Formula  Symmetry  System  Theory  Remark  Result
AlB2-type manganese diboride  P6/mmm, no. 191  point defect S_B, site fraction 1/16  PBEsol+DMFT  -  largest local d moment surviving at long times in the paramagnet 2.301 μB; max. instantaneous d moment 2.870 μB
Heusler FeCo2Ge  Fm-3m  Bi substituting for Co, 1 in 16  PBEsol+DMFT  -  largest local d moment surviving at long times in the paramagnet 2.564 μB; max. instantaneous d moment 2.752 μB
intermetallic Mg₂RuGa  P6₃/mmc, no. 194  (101̄0) surface, film 3.7 angstroms in thickness  PBEsol+DMFT  -  largest local d moment surviving at long times in the paramagnet 0.069 μB; max. instantaneous d moment 1.312 μB; quasiparticle mass enhancement factor m*/m_b 1.107
intermetallic Ca₂Rh₃Ni  R3̄m, no. 166  point defect Co_Ni, site fraction 1/4  PBEsol+DMFT  -  largest local d moment surviving at long times in the paramagnet 0.982 μB; max. instantaneous d moment 1.637 μB
intermetallic MnFe₃Co  -  (010)-cut slab, film thickness ~8 Å, plane indexed on the ordered lattice, Pt replacing the outermost Mn atoms  PBEsol+DMFT  -  largest local d moment surviving at long times in the paramagnet 2.395 μB; max. instantaneous d moment 2.768 μB
intermetallic Co₁₁Cu₃  P6̄m2, no. 187  -  PBEsol+DMFT  -  largest local d moment surviving at long times in the paramagnet 0.909 μB; max. instantaneous d moment 1.605 μB
HfCrP (hafnium chromium phosphide)  Pnma, no. 62  -  PBEsol+DMFT  -  largest local d moment surviving at long times in the paramagnet 0.945 μB; max. instantaneous d moment 2.154 μB; quasiparticle mass enhancement factor m*/m_b 1.965
Ni3AgAl4  P4/mmm  (110) surface, 4.1 Å film  PBEsol+DMFT  -  largest local d moment surviving at long times in the paramagnet 0.064 μB; max. instantaneous d moment 0.951 μB; quasiparticle mass enhancement factor m*/m_b 1.166
VIr2  I41/amd  (001) surface, 11.5 Å film  PBEsol+DMFT  -  largest local d moment surviving at long times in the paramagnet 0.458 μB; max. instantaneous d moment 1.921 μB; quasiparticle mass enhancement factor m*/m_b 1.244
Rb₂NiCl₅ (rubidium nickel chloride)  I4mm, no. 107  point defect Br_Cl (site 2 of 2), site fraction 1/20  PBEsol+DMFT  -  largest local d moment surviving at long times in the paramagnet 1.044 μB; max. instantaneous d moment 1.394 μB
FeCo2NiSe6  R3  Cd substituting for Co (site 1 of 2), 1 in 6  PBEsol+DMFT  -  largest local d moment surviving at long times in the paramagnet 1.232 μB; max. instantaneous d moment 2.096 μB
FeCuO (iron copper oxide)  P4/nmm, no. 129  two-dimensional (2D) nanosheet, number of layers: 1  PBEsol+DMFT  not the ground state  largest local d moment surviving at long times in the paramagnet 3.753 μB; max. instantaneous d moment 3.801 μB
Co2Ni2Cu  P-3m1  (10-10) surface, 4.3 Å film  PBEsol+DMFT  -  largest local d moment surviving at long times in the paramagnet 1.621 μB; max. instantaneous d moment 1.869 μB; quasiparticle mass enhancement factor m*/m_b 4.128
intermetallic Ru₃PtAl₄  R3̄m, no. 166  (112̄0) surface, film 4.2 angstroms in thickness  PBEsol+DMFT  -  largest local d moment surviving at long times in the paramagnet 0.286 μB; max. instantaneous d moment 1.451 μB; quasiparticle mass enhancement factor m*/m_b 1.289
Co2ZrSi2  I4/mmm  -  PBEsol+DMFT  -  largest local d moment surviving at long times in the paramagnet 0.125 μB; max. instantaneous d moment 1.354 μB; quasiparticle mass enhancement factor m*/m_b 1.229
intermetallic Cr₃Co  Cmcm, no. 63  (001) surface, film 6.0 angstroms in thickness  PBEsol+DMFT  -  largest local d moment surviving at long times in the paramagnet 1.754 μB; max. instantaneous d moment 2.731 μB; quasiparticle mass enhancement factor m*/m_b 2.453
Fe9PtPd2  P-3m1  (0001) surface, 12.7 Å film  PBEsol+DMFT  -  largest local d moment surviving at long times in the paramagnet 2.565 μB; max. instantaneous d moment 2.789 μB
CrFe₂GaC (chromium iron gallium carbide)  P4/mmm, no. 123  point defect V_Cr (q = 0), 30-site supercell  PBEsol+DMFT  -  largest local d moment surviving at long times in the paramagnet 1.692 μB; max. instantaneous d moment 2.537 μB
iron digermanide  I4/mcm, no. 140  point defect Hf_Fe, site fraction 1/8  PBEsol+DMFT  -  largest local d moment surviving at long times in the paramagnet 1.259 μB; max. instantaneous d moment 2.025 μB
VPd5As  P4/mmm  neutral Pd vacancy (12-fold site), 28-atom cell  PBEsol+DMFT  -  largest local d moment surviving at long times in the paramagnet 2.358 μB; max. instantaneous d moment 2.767 μB
RbCrSe₂ (rubidium chromium selenide)  P3̄m1, no. 164  (112̄0) surface, film 7.6 angstroms in thickness  PBEsol+DMFT  -  largest local d moment surviving at long times in the paramagnet 3.255 μB; max. instantaneous d moment 3.469 μB
Cu₆CrO₈ (copper chromium oxide)  Fm3̄m, no. 225  -  PBEsol+DMFT  -  largest local d moment surviving at long times in the paramagnet 2.075 μB; max. instantaneous d moment 2.327 μB
Ti₃TaN (titanium tantalum nitride)  Pm3̄m, no. 221  -  PBEsol+DMFT  -  largest local d moment surviving at long times in the paramagnet 0.086 μB; max. instantaneous d moment 1.561 μB; quasiparticle mass enhancement factor m*/m_b 1.127
Ni4Pt4Cu  I4/mmm  -  PBEsol+DMFT  -  largest local d moment surviving at long times in the paramagnet 0.396 μB; max. instantaneous d moment 1.052 μB; quasiparticle mass enhancement factor m*/m_b 1.857
L21 CrCo₂Ge  -  -  PBEsol+DMFT  -  largest local d moment surviving at long times in the paramagnet 2.913 μB; max. instantaneous d moment 3.278 μB
V₃CrSnTe₈ (vanadium chromium tin telluride)  R3m, no. 160  -  PBEsol+DMFT  -  largest local d moment surviving at long times in the paramagnet 3.451 μB; max. instantaneous d moment 3.654 μB
YVO4  I41/amd  H substituting for O, 1 in 24  PBEsol+DMFT  -  largest local d moment surviving at long times in the paramagnet 0.986 μB; max. instantaneous d moment 1.659 μB
intermetallic CoIn₂  -  (101)-cut slab, ~8 Å thick, outermost Co replaced by Ir  PBEsol+DMFT  -  largest local d moment surviving at long times in the paramagnet 0.344 μB; max. instantaneous d moment 1.432 μB; quasiparticle mass enhancement factor m*/m_b 1.335
intermetallic MoPd₂  I4/mmm, no. 139  point defect Oᵢ (q = 0), 27-site supercell  PBEsol+DMFT  -  largest local d moment surviving at long times in the paramagnet 0.154 μB; max. instantaneous d moment 1.809 μB
intermetallic Co₂Pt₃Ni₄  C2/m, no. 12  -  PBEsol+DMFT  -  largest local d moment surviving at long times in the paramagnet 1.325 μB; max. instantaneous d moment 1.803 μB; quasiparticle mass enhancement factor m*/m_b 2.478
intermetallic Fe₅NiAl₆  Cmmm, no. 65  (010) surface, film 12.1 angstroms in thickness  PBEsol+DMFT  -  largest local d moment surviving at long times in the paramagnet 1.659 μB; max. instantaneous d moment 2.169 μB; quasiparticle mass enhancement factor m*/m_b 2.648
CoAlGe (cobalt aluminum germanide)  P4/nmm, no. 129  point defect Pb_Ge, site fraction 1/8  PBEsol+DMFT  -  largest local d moment surviving at long times in the paramagnet 0.296 μB; max. instantaneous d moment 1.360 μB